First-principles data

Task: estimate the DFT-LDA result for the (100) CsTlCu₂Cl₄ surface in I222 (14.7 Å film).
Answer: EA 3.18 eV